Task: estimate the harmonic transition-state theory on r2SCAN+rVV10//rev-vdW-DF2 result for the reaction cyclo[CH2CH2CH2CH2CH]* → cyclo[CH2CH2CH2CHCH]* + H* on N/Ti-terminated TiN(100) (remark: the same calculation in rev-vdW-DF2 missed its lab check on barriers).
Answer: log10(k<sub>1</sub>/s⁻¹), forward step, T = 200 °C 1.9, log10(k<sub>1</sub>/s⁻¹), forward step, T = 300 °C 4.0, log10(k<sub>1</sub>/s⁻¹), forward step, T = 400 °C 5.4 and log10 k<sub>b</sub> (s⁻¹ per site, unit coverages) at 300 °C 8.1

Task: estimate the harmonic transition-state theory on RPBE//rev-vdW-DF2 result for the reaction COOH* → CO* + OH* on Si-terminated IrSi(011) (axes b < a < c) (remark: the saddle is mainly another motion than the bond's breaking).
Answer: log10(k<sub>1</sub>/s⁻¹), forward step, T = 200 °C 3.7, log10(k<sub>1</sub>/s⁻¹), forward step, T = 300 °C 5.4, log10(k<sub>1</sub>/s⁻¹), forward step, T = 400 °C 6.7 and log10 k<sub>b</sub> (s⁻¹ per site, unit coverages) at 300 °C -4.4

Q: What does harmonic transition-state theory on r2SCAN+rVV10//rev-vdW-DF2 give for the formation of adsorbed atomic Al and adsorbed N(CH<sub>3</sub>)<sub>3</sub> from Al(N(CH<sub>3</sub>)<sub>3</sub>)* on Ru(0001) (remark: the same calculation in rev-vdW-DF2 missed its lab check on barriers)?
A: The log10(k<sub>1</sub>/s⁻¹), forward step, T = 200 °C is 0.2, the log10(k<sub>1</sub>/s⁻¹), forward step, T = 300 °C is 2.5, the log10(k<sub>1</sub>/s⁻¹), forward step, T = 400 °C is 4.1 and the log10 k<sub>b</sub> (s⁻¹ per site, unit coverages) at 300 °C is 5.5.

Q: What does harmonic transition-state theory on RPBE//rev-vdW-DF2 give for the surface reaction CH<sub>2</sub>C(CH<sub>2</sub>)N_ads → CH<sub>2</sub>CN_ads + CH<sub>2</sub>_ads on NiSi<sub>2</sub>(111), Si termination?
A: The log10(k<sub>1</sub>/s⁻¹), forward step, T = 200 °C is -6.2, the log10(k<sub>1</sub>/s⁻¹), forward step, T = 300 °C is -2.7, the log10(k<sub>1</sub>/s⁻¹), forward step, T = 400 °C is -0.3 and the log10 k<sub>b</sub> (s⁻¹ per site, unit coverages) at 300 °C is 5.0.

Q: What does harmonic transition-state theory on r2SCAN+rVV10//rev-vdW-DF2 give for bond scission in adsorbed CCCC to give 2 C2* on Ir(111) (remark: the same calculation in rev-vdW-DF2 missed its lab check on barriers)?
A: The log10(k<sub>1</sub>/s⁻¹), forward step, T = 200 °C is -0.2, the log10(k<sub>1</sub>/s⁻¹), forward step, T = 300 °C is 2.2, the log10(k<sub>1</sub>/s⁻¹), forward step, T = 400 °C is 3.9 and the log10 k<sub>b</sub> (s⁻¹ per site, unit coverages) at 300 °C is 0.6.

Task: estimate the harmonic transition-state theory on optB88-vdW//rev-vdW-DF2 result for AlH(CH<sub>3</sub>)I* decomposition to AlHI* + CH<sub>3</sub>* on an Al-terminated γ-TiAl(110) slab (remark: the same calculation in rev-vdW-DF2 missed its lab check on barriers).
Answer: log10(k<sub>1</sub>/s⁻¹), forward step, T = 200 °C 8.2, log10(k<sub>1</sub>/s⁻¹), forward step, T = 300 °C 8.9, log10(k<sub>1</sub>/s⁻¹), forward step, T = 400 °C 9.5, log10 k<sub>b</sub> (s⁻¹ per site, unit coverages) at 300 °C 11.4 and log10 of the fraction of gas-phase collisions with the surface that lead to reaction at 300 °C 0.0

Task: estimate the harmonic transition-state theory on RPBE//rev-vdW-DF2 result for the reaction Rh(cod)(Cp)* → Rh(cyclo[CCH2CH2CHCHCH2CH2CH])(Cp)* + H* on Rh(211) (cod: 1,5-cyclooctadiene) (remark: the reactant is unbound in this method, so this means little).
Answer: log10(k<sub>1</sub>/s⁻¹), forward step, T = 200 °C 10.1, log10(k<sub>1</sub>/s⁻¹), forward step, T = 300 °C 10.7 and log10(k<sub>1</sub>/s⁻¹), forward step, T = 400 °C 11.0

Task: estimate the harmonic transition-state theory on r2SCAN+rVV10//rev-vdW-DF2 result for acac* → CH<sub>3</sub>CCHC(CH<sub>3</sub>)O* + O* on Co/Si-terminated CoSi(100) (acac: acetylacetonate) (remark: the same calculation in rev-vdW-DF2 missed its lab check on barriers; the barrier may be too low, as DFT didn't follow the whole path; the slab's lower magnetic state isn't used).
Answer: log10(k<sub>1</sub>/s⁻¹), forward step, T = 200 °C 3.3, log10(k<sub>1</sub>/s⁻¹), forward step, T = 300 °C 4.8, log10(k<sub>1</sub>/s⁻¹), forward step, T = 400 °C 5.9 and log10 k<sub>b</sub> (s⁻¹ per site, unit coverages) at 300 °C 4.2

Task: estimate the harmonic transition-state theory on optB88-vdW//rev-vdW-DF2 result for the dissociation of adsorbed WOF<sub>4</sub> into adsorbed WF<sub>4</sub> and O on W(110) (remark: the same calculation in rev-vdW-DF2 missed its lab check on barriers).
Answer: log10(k<sub>1</sub>/s⁻¹), forward step, T = 200 °C 10.8, log10(k<sub>1</sub>/s⁻¹), forward step, T = 300 °C 11.1, log10(k<sub>1</sub>/s⁻¹), forward step, T = 400 °C 11.3, log10 k<sub>b</sub> (s⁻¹ per site, unit coverages) at 300 °C 2.7 and log10 of the fraction of gas-phase collisions with the surface that lead to reaction at 300 °C 0.0

Task: estimate the harmonic transition-state theory on r2SCAN+rVV10//rev-vdW-DF2 result for the reaction MoN(CO)* → Mo(CO)* + N* on Mo(110) (remark: the same calculation in rev-vdW-DF2 missed its lab check on barriers).
Answer: log10(k<sub>1</sub>/s⁻¹), forward step, T = 200 °C 6.4, log10(k<sub>1</sub>/s⁻¹), forward step, T = 300 °C 7.5, log10(k<sub>1</sub>/s⁻¹), forward step, T = 400 °C 8.3 and log10 k<sub>b</sub> (s⁻¹ per site, unit coverages) at 300 °C 11.4

Task: estimate the harmonic transition-state theory on r2SCAN+rVV10//rev-vdW-DF2 result for the reaction Mo(N(CH3)2)2* + H* → Mo(N(CH3)2)* + HN(CH3)2* on Si-terminated tetragonal MoSi2(112) (remark: the same calculation in rev-vdW-DF2 missed its lab check on barriers).
Answer: log10 of the forward rate coefficient in s⁻¹ per surface site at 200 °C, for unit coverages of the reactants -6.4, log10 of the forward rate coefficient in s⁻¹ per surface site at 300 °C, for unit coverages of the reactants -3.0, log10 of the forward rate coefficient in s⁻¹ per surface site at 400 °C, for unit coverages of the reactants -0.6 and log10 k<sub>b</sub> (s⁻¹ per site, unit coverages) at 300 °C 3.4

Task: estimate the harmonic transition-state theory on rev-vdW-DF2 result for the reaction Hf(N(CH3)2)2(NH)* → Hf(N(CH3)2)2* + NH* on Hf/N-terminated HfN(100) (remark: this method missed its lab check on barriers; the program warned about an electronic state).
Answer: log10(k<sub>1</sub>/s⁻¹), forward step, T = 200 °C -8.2, log10(k<sub>1</sub>/s⁻¹), forward step, T = 300 °C -4.5, log10(k<sub>1</sub>/s⁻¹), forward step, T = 400 °C -1.8 and log10 k<sub>b</sub> (s⁻¹ per site, unit coverages) at 300 °C 8.2

Task: estimate the harmonic transition-state theory on r2SCAN+rVV10//rev-vdW-DF2 result for the reaction Rh(CH2CHCH2)* → Rh* + CH2CHCH2* on Si-terminated MnP-type RhSi(011) (axes b < a < c) (remark: the same calculation in rev-vdW-DF2 missed its lab check on barriers; no saddle was found on the path).
Answer: log10(k<sub>1</sub>/s⁻¹), forward step, T = 200 °C 0.7, log10(k<sub>1</sub>/s⁻¹), forward step, T = 300 °C 2.9, log10(k<sub>1</sub>/s⁻¹), forward step, T = 400 °C 4.4 and log10 k<sub>b</sub> (s⁻¹ per site, unit coverages) at 300 °C 10.5

Task: estimate the harmonic transition-state theory on RPBE//rev-vdW-DF2 result for surface decomposition of AlH(CH<sub>3</sub>)* to Al(CH<sub>3</sub>)* + H* on the Al termination of RuAl(100).
Answer: log10(k<sub>1</sub>/s⁻¹), forward step, T = 200 °C 2.3, log10(k<sub>1</sub>/s⁻¹), forward step, T = 300 °C 4.1, log10(k<sub>1</sub>/s⁻¹), forward step, T = 400 °C 5.4 and log10 k<sub>b</sub> (s⁻¹ per site, unit coverages) at 300 °C 9.8

Q: What does harmonic transition-state theory on optB88-vdW//rev-vdW-DF2 give for the step WCl<sub>2</sub>* + H* → WCl* + HCl* on the Si-terminated (112) facet of the tetragonal phase of WSi<sub>2</sub> (remark: the same calculation in rev-vdW-DF2 missed its lab check on barriers)?
A: The log10 of the forward rate coefficient in s⁻¹ per surface site at 200 °C, for unit coverages of the reactants is -4.7, the log10 of the forward rate coefficient in s⁻¹ per surface site at 300 °C, for unit coverages of the reactants is -1.6, the log10 of the forward rate coefficient in s⁻¹ per surface site at 400 °C, for unit coverages of the reactants is 0.6 and the log10 k<sub>b</sub> (s⁻¹ per site, unit coverages) at 300 °C is 9.7.

Task: estimate the harmonic transition-state theory on rev-vdW-DF2 result for AlF* + H* → Al* + HF* on Al/Ir-terminated IrAl(110) (remark: this method missed its lab check on barriers; no saddle was found on the path).
Answer: log10 of the forward rate coefficient in s⁻¹ per surface site at 200 °C, for unit coverages of the reactants -15.0, log10 of the forward rate coefficient in s⁻¹ per surface site at 300 °C, for unit coverages of the reactants -10.1 and log10 of the forward rate coefficient in s⁻¹ per surface site at 400 °C, for unit coverages of the reactants -6.6

Q: What does harmonic transition-state theory on optB88-vdW//rev-vdW-DF2 give for cyclo[CH(SiI<sub>2</sub>)CHCHCHCH]* → C5H5* + SiI<sub>2</sub>* on the Si-terminated PtSi(011) surface (b < a < c) (remark: the same calculation in rev-vdW-DF2 missed its lab check on barriers)?
A: The log10(k<sub>1</sub>/s⁻¹), forward step, T = 200 °C is 1.2, the log10(k<sub>1</sub>/s⁻¹), forward step, T = 300 °C is 3.4, the log10(k<sub>1</sub>/s⁻¹), forward step, T = 400 °C is 4.9 and the log10 k<sub>b</sub> (s⁻¹ per site, unit coverages) at 300 °C is 7.6.

Task: estimate the harmonic transition-state theory on RPBE//rev-vdW-DF2 result for the surface reaction CHCHCHCC_ads → CHCHCC_ads + CH_ads over Cu(111).
Answer: log10(k<sub>1</sub>/s⁻¹), forward step, T = 200 °C -6.5, log10(k<sub>1</sub>/s⁻¹), forward step, T = 300 °C -3.2, log10(k<sub>1</sub>/s⁻¹), forward step, T = 400 °C -0.8 and log10 k<sub>b</sub> (s⁻¹ per site, unit coverages) at 300 °C 9.8

Q: What does harmonic transition-state theory on optB88-vdW//rev-vdW-DF2 give for Cl abstraction from Cp2ScCl* by AlCl3* yielding Cp2Sc* and AlCl4* on the Al/Sc termination of Al3Sc(111) (remark: the same calculation in rev-vdW-DF2 missed its lab check on barriers; further bonds break past the saddle)?
A: The log10 of the forward rate coefficient in s⁻¹ per surface site at 200 °C, for unit coverages of the reactants is 5.5, the log10 of the forward rate coefficient in s⁻¹ per surface site at 300 °C, for unit coverages of the reactants is 6.8, the log10 of the forward rate coefficient in s⁻¹ per surface site at 400 °C, for unit coverages of the reactants is 7.7 and the log10 k<sub>b</sub> (s⁻¹ per site, unit coverages) at 300 °C is 13.1.

Task: estimate the harmonic transition-state theory on rev-vdW-DF2 result for the reaction Cu(dmap)2* → Cu(CH3N(CH3)CH2C(CH3)O)(dmap)* + H* on Al-terminated θ-CuAl2(001) precovered with 1.1 dmap per nm² (1.83 nm² cell, dmap: 1-dimethylamino-2-propoxide) (remark: this method missed its lab check on clean surfaces' barriers; the surface itself rearranges; may be too fast, as any rise to the separated fragments isn't counted).
Answer: log10(k<sub>1</sub>/s⁻¹), forward step, T = 200 °C -0.8, log10(k<sub>1</sub>/s⁻¹), forward step, T = 300 °C 1.7, log10(k<sub>1</sub>/s⁻¹), forward step, T = 400 °C 3.5 and log10 of the probability of reaction per impinging gas molecule at 300 °C, provided the layer does not block it 0.0

Task: estimate the harmonic transition-state theory on optB88-vdW//rev-vdW-DF2 result for decomposition of surface-bound Rh(CH<sub>2</sub>CHCH<sub>2</sub>) to Rh* and CH<sub>2</sub>CHCH<sub>2</sub>* on Al/Rh-terminated RhAl (110) (remark: the same calculation in rev-vdW-DF2 missed its lab check on barriers; DFT didn't follow the whole path).
Answer: log10(k<sub>1</sub>/s⁻¹), forward step, T = 200 °C 2.6, log10(k<sub>1</sub>/s⁻¹), forward step, T = 300 °C 4.4, log10(k<sub>1</sub>/s⁻¹), forward step, T = 400 °C 5.7 and log10 k<sub>b</sub> (s⁻¹ per site, unit coverages) at 300 °C 7.2

Q: What does harmonic transition-state theory on optB88-vdW//rev-vdW-DF2 give for Ti(CH<sub>3</sub>)Cl<sub>2</sub>* → TiCl<sub>2</sub>* + CH<sub>3</sub>* on the Si-terminated C49-TiSi<sub>2</sub>(021) surface (a < c < b) (remark: the same calculation in rev-vdW-DF2 missed its lab check on barriers; the surface itself rearranges)?
A: The log10(k<sub>1</sub>/s⁻¹), forward step, T = 200 °C is 10.8, the log10(k<sub>1</sub>/s⁻¹), forward step, T = 300 °C is 11.2 and the log10(k<sub>1</sub>/s⁻¹), forward step, T = 400 °C is 11.5.

Q: What does harmonic transition-state theory on RPBE//rev-vdW-DF2 give for the reaction AlH2(iPr-amd)* → AlH(iPr-amd)* + H* on Al/Ni-terminated NiAl(110) (iPr-amd: N,N'-diisopropylacetamidinate)?
A: The log10(k<sub>1</sub>/s⁻¹), forward step, T = 200 °C is 12.7, the log10(k<sub>1</sub>/s⁻¹), forward step, T = 300 °C is 12.8, the log10(k<sub>1</sub>/s⁻¹), forward step, T = 400 °C is 12.9, the log10 k<sub>b</sub> (s⁻¹ per site, unit coverages) at 300 °C is 11.5 and the log10 of the fraction of gas-phase collisions with the surface that lead to reaction at 300 °C is 0.0.

Q: What does harmonic transition-state theory on rev-vdW-DF2 give for surface decomposition of CH<sub>2</sub>N* to CH<sub>2</sub>* + N* on the Si termination of Mo<sub>3</sub>Si(110) (remark: this method missed its lab check on barriers)?
A: The log10(k<sub>1</sub>/s⁻¹), forward step, T = 200 °C is -1.6, the log10(k<sub>1</sub>/s⁻¹), forward step, T = 300 °C is 1.1, the log10(k<sub>1</sub>/s⁻¹), forward step, T = 400 °C is 2.9 and the log10 k<sub>b</sub> (s⁻¹ per site, unit coverages) at 300 °C is 3.6.